## dicobalt carbide [Pnnm, orthorhombic]
PBEsol+DMFT results
largest lasting magnetic moment of any d shell in the paramagnetic regime: 0.214 μB
maximum instantaneous local moment of a d shell: 1.448 μB
quasiparticle mass enhancement: 1.497

## MoSbF6 [R-3, rhombohedral], fixed MoBiF6 cell
PBEsol+DMFT results
largest lasting magnetic moment of any d shell in the paramagnetic regime: 2.882 μB
maximum instantaneous local moment of a d shell: 2.973 μB

## C12H12Cl4N2Ni [P-1, triclinic]
PBEsol+DMFT results
largest lasting magnetic moment of any d shell in the paramagnetic regime: 1.518 μB
maximum instantaneous local moment of a d shell: 1.612 μB

## Ba3MnSb2O6 [P-3m1, trigonal]
PBEsol+DMFT results
largest lasting magnetic moment of any d shell in the paramagnetic regime: 4.763 μB
maximum instantaneous local moment of a d shell: 4.789 μB

## full-Heusler ZrCo2Ga, -2% (001) biaxial strain
PBEsol+DMFT results
largest lasting magnetic moment of any d shell in the paramagnetic regime: 0.361 μB
maximum instantaneous local moment of a d shell: 1.432 μB
quasiparticle mass enhancement: 1.663

## NbCo2Sb [Fm-3m, cubic]
PBEsol+DMFT results
largest lasting magnetic moment of any d shell in the paramagnetic regime: 0.414 μB
maximum instantaneous local moment of a d shell: 1.697 μB
quasiparticle mass enhancement: 1.558

## Ti3AuIn2 [P4/mmm, tetragonal], fixed Sc3AuIn2 cell
PBEsol+DMFT results
largest lasting magnetic moment of any d shell in the paramagnetic regime: 0.676 μB
maximum instantaneous local moment of a d shell: 1.800 μB
quasiparticle mass enhancement: 1.647

## FeCo3Ni4 [Immm, orthorhombic]
PBEsol+DMFT results
largest lasting magnetic moment of any d shell in the paramagnetic regime: 2.246 μB
maximum instantaneous local moment of a d shell: 2.602 μB

## RuCo3Ag [R3m, rhombohedral], at p = 4 GPa
PBEsol+DMFT results
largest lasting magnetic moment of any d shell in the paramagnetic regime: 1.149 μB
maximum instantaneous local moment of a d shell: 1.723 μB
quasiparticle mass enhancement: 2.604

## Mn2Co3NiAu2N [Fmm2, orthorhombic], -0.75% (001) biaxial strain
PBEsol+DMFT results
largest lasting magnetic moment of any d shell in the paramagnetic regime: 3.579 μB
maximum instantaneous local moment of a d shell: 3.741 μB

## CoV [Pm-3m, cubic]
PBEsol+DMFT results
largest lasting magnetic moment of any d shell in the paramagnetic regime: 0.749 μB
maximum instantaneous local moment of a d shell: 1.960 μB
quasiparticle mass enhancement: 2.070

## Ba2CrNbO6 [Fm-3m, cubic], +0.8% [111] uniaxial strain
PBEsol+DMFT results
remark: not the ground state
largest lasting magnetic moment of any d shell in the paramagnetic regime: 2.885 μB
maximum instantaneous local moment of a d shell: 3.045 μB

## Mn4GaSn [Cmmm]
PBEsol+DMFT results
largest lasting magnetic moment of any d shell in the paramagnetic regime: 0.693 μB
maximum instantaneous local moment of a d shell: 2.142 μB
quasiparticle mass enhancement: 1.848

## Mn2CoSi3 [Cmmm, orthorhombic]
PBEsol+DMFT results
remark: not the ground state
largest lasting magnetic moment of any d shell in the paramagnetic regime: 1.236 μB
maximum instantaneous local moment of a d shell: 2.181 μB
quasiparticle mass enhancement: 2.517

## MgMnO3 [Cmcm], on the lattice of MgVO3
PBEsol+DMFT results
largest lasting magnetic moment of any d shell in the paramagnetic regime: 2.852 μB
maximum instantaneous local moment of a d shell: 3.056 μB

## Fe3Al2Si [P-3m1, trigonal], (0001) in-plane biaxial strain of +2%, no out-of-plane cell relaxation
PBEsol+DMFT results
largest lasting magnetic moment of any d shell in the paramagnetic regime: 0.366 μB
maximum instantaneous local moment of a d shell: 1.666 μB
quasiparticle mass enhancement: 1.489